When GeBi2SeTe3 in Imm2 is calculated with WC (remark: doubtful: it includes the strain energy of another functional's geometry), the E_f is -0.07 eV per atom.
When monoclinic Ti₂HfN₃ in C2/c is calculated with RPBE, the E_f is -1.73 eV per atom.
When orthorhombic Ta₂HfC₃ in Cmcm is calculated with PBEsol, the E_f is -0.81 eV per atom.
When orthorhombic LiGeNO in Pca2₁ is calculated with PBEsol, the E_f is -1.29 eV per atom.
When cubic AlNi₃ in Fm-3m is calculated with PBE, the E_f is -0.39 eV per atom. As measured, AlNi3 (L1_2, Pm-3m) has a formation enthalpy of -37.5 kcal/mol.
When monoclinic Sc₃B₅As₈ in Pm is calculated with revTPSS (remark: doubtful: it includes the strain energy of another functional's geometry), the E_f is -0.17 eV per atom.
When RuCoAl2 in P4/mmm is calculated with PBEsol, the E_f is -0.60 eV per atom.
We ran PBEsol on orthorhombic SiTeO₄ in Cmmm and found that its E_f is -1.64 eV per atom.